When a pair made of an interstitial oxygen atom and carbon on a lattice site (Oᵢ–C_Ge) in diamond-cubic Ge (experimental lattice constants, q = 0) is calculated with DFT (r2SCAN), the Bader charge of Ge (one atom 3.5 Å from the defect's centre, the lower in value of 2 sorts there) is -0.03 e, the Bader charge of Ge (one atom 3.5 Å from the defect's centre, the higher in value of 2 sorts there) is 0.03 e, the Bader charge of Ge (mean over 2 atoms 3.9 Å from the defect's centre) is 0.00 e, the Bader charge of Ge (mean over 2 atoms 4.6 Å from the defect's centre) is -0.02 e, the Bader charge of Ge (one atom 5.1 Å from the defect's centre) is -0.03 e and the Bader charge of Ge (mean over 2 atoms 6.1 Å from the defect's centre) is -0.01 e.